DFT results

Compound	Symmetry	System	Functional	Remark	Result	expt.
triclinic GeOsRu3Sn3	No. 1	-	SCAN	doubtful: it includes the strain energy of another functional's geometry	formation enthalpy 0.05 eV atom⁻¹	-
cristobalite-like germanium diselenide	No. 122	(110) surface plane, d_slab = 14.3 Å	DFT (PBEsol)	-	calculated minimum direct energy gap 1.385 eV	bulk GeSe2 (P21/c): band gap 2.5 eV (crystalline)
ScNbO4	Pmn21	(100) surface, 5.1 Å film	PET-OMAD-S+D3(BJ) (machine-learned potential)	-	γ_surf 1.29 J/m^2	-
orthorhombic titanium tantalum silicide TiTaSi4	No. 51	(100) surface plane, d_slab = 3.6 Å	DFT-LDA	-	average nearest-neighbor distance 2.442 Å; extent of the slab's atomic coordinates along the surface normal 2.236 Å; minimum atomic pair distance r_min 2.343 Å	-
rhombohedral SiC (silicon carbide)	No. 166	(11-20) surface plane, d_slab = 7.7 Å	DFT-LDA	-	work function Φ 5.03 eV	SiC (alpha, P63mc): work function 4.6 eV (300 K)
triclinic ClRe3Se4	No. 2	two-dimensional crystal, 1 ML	optB88-vdW	-	VBM depth below vacuum 6.43 eV	-
monoclinic barium strontium zinc sulfide Ba7SrZn4S12	No. 6	-	DFT (PBE)	-	atomic volume 27.0 Å3/atom	-
trigonal S3SeZr2	No. 156	neutral antisite selenium on the sulfur sublattice (Se_S) (site 3 of 3), supercell of 24 atoms	PBE+D3(BJ)	-	density of electronic states g(E) within roughly 0.4 eV on either side of the Fermi level 0.229 states/eV per atom	-
orthorhombic Ge3O8Sn	No. 65	neutral oxygen vacancy (V_O) (site 2 of 3), 24-atom host supercell, chemical potentials taken from the elemental phases	DFT (PBE)	doubtful: it includes the strain energy of another functional's geometry	formation enthalpy 3.81 eV	-
monoclinic NbO2 (niobium dioxide)	No. 12	(100) surface plane, d_slab = 18.5 Å	DFT (PBE)	-	γ_surf 1.18 J/m^2	-
Sn3GeSe4	-	sheet	revPBE	doubtful	VBM depth below vacuum 4.72 eV	-
hexagonal AlBNP	No. 187	-	RPBE	-	calculated E_gap (HOMO-LUMO) 0.169 eV	-
hexagonal tantalum vanadium nitride Ta2VN3	No. 189	(10-11) surface plane, d_slab = 9.6 Å	r2SCAN meta-GGA	doubtful: it includes the strain energy of another functional's geometry	γ_surf 2.49 J/m^2	-
monoclinic Se3Te5W4	No. 6	-	DFT-LDA	doubtful: it includes the strain energy of another functional's geometry	formation enthalpy -0.21 eV atom⁻¹	-
trigonal indium aluminum arsenide InAlAs2	No. 156	(11-20) surface plane, d_slab = 10.4 Å	r2SCAN meta-GGA	-	γ_surf 0.58 J/m^2	-
Mo3VS8	P-6m2	Br substituting for S (site 2 of 4), 12.5% Br	LDA (VWN)	-	total spin moment m_s of the cell 0.000 μ_B; maximum atom-resolved spin moment 0.000 μ_B	-
wurtzite aluminum antimonide	No. 186	(11-20) surface plane, d_slab = 10.9 Å	DFT-LDA	-	electron affinity χ 4.05 eV	AlSb (zincblende, F-43m): electron affinity 3.65 eV
monoclinic palladium nickel silicide PdNi3Si4	No. 6	copper-for-nickel substitution (Cu_Ni) (site 3 of 3), 1 out of 12	DFT (PBE)	-	density of electronic states g(E) within roughly 0.4 eV on either side of the Fermi level 0.288 states/eV per atom	-
ScAlN2	Cm	Ti substituting for Sc (site 3 of 3), 1 in 6	TPSS	-	total spin moment m_s of the cell 1 μ_B; maximum atom-resolved spin moment 0.521 μ_B	-
orthorhombic tin silicide SnSi5	No. 44	(010) surface plane, 5.9 Å film with H-terminated surfaces	DFT (PBEsol)	-	film thickness t between the outermost non-hydrogen atom centers 4.169 Å; shortest distance between non-H atoms 2.339 Å	-
tetragonal GeSi3	No. 115	neutral germanium vacancy (V_Ge), supercell of 64 atoms	DFT (PBEsol)	doubtful	total spin moment m_s of the cell 0.247 μ_B; maximum atom-resolved spin moment 0.013 μ_B	-
monoclinic AlAsGaInP2	No. 8	-	r2SCAN meta-GGA	-	mean interatomic distance between aluminum and its 4 nearest neighbouring atoms 2.419 Å; mean interatomic distance between indium and its 4 nearest neighbouring atoms 2.552 Å	-
Ge2Si3	P-1	As substituting for Si (next to 3 Ge and 1 Si), 1 in 18	DFT (PBEsol)	-	lattice parameter a 3.924 Å; length of lattice vector b 5.509 Å; lattice constant c 10.38 Å; mean dopant-site bond length (CN = 4) 2.475 Å; per-atom volume change ΔV/V_0 0.330 %	-
trigonal Co-Ir compound CoIr2	No. 164	(0001) surface plane, d_slab = 19.1 Å	WC	doubtful: it includes the strain energy of another functional's geometry	γ_surf 2.19 J/m^2	-
L12 In3Y	-	-	AM05	doubtful	density of electronic states g(E) within roughly 0.4 eV on either side of the Fermi level 0.375 states/eV per atom	-
hexagonal close-packed nickel	-	(10-10) surface plane, d_slab = 10.8 Å	SevenNet-l3i5 (machine-learned potential)	-	γ_surf 2.11 J/m^2	Ni (fcc, Fm-3m): mean surface energy 1.8 J/m²
LiFeN	P63mc	-	BLYP	doubtful: it includes the strain energy of another functional's geometry	formation enthalpy -0.45 eV atom⁻¹	-
antifluorite Mg2Ge	Fm-3m	-	r2SCAN0	-	calculated largest energy gap near the Fermi level 1.359 eV; calculated E_gap (HOMO-LUMO) 1.359 eV	band gap 0.57 eV (CaF2 type, indirect, optical)
MoTaTe4	P-6m2	Sc substituting for Mo, 1 in 4	rev-vdW-DF2	doubtful: the cells may differ in a second way, such as a distortion that only some of them made, so their differences needn't come from the stated change	density of electronic states g(E) within roughly 0.4 eV on either side of the Fermi level 0.721 states/eV per atom	-
AuCu3Sn4	C2/m	(010) surface, 8.5 Å film	DFT-LDA	doubtful: it includes the strain energy of another functional's geometry	γ_surf 1.15 J/m^2	-
trigonal CdGeI6	No. 149	two-dimensional crystal, 3-layer	r2SCAN+D3(BJ)	-	calculated minimum direct energy gap 0.223 eV	-
LiF	Fm-3m	neutral F vacancy, 32-atom cell	r2SCAN meta-GGA	-	calculated largest energy gap near the Fermi level 6.170 eV; calculated E_gap (HOMO-LUMO) 1.790 eV	undoped LiF (NaCl structure, Fm-3m): band gap 13.6 eV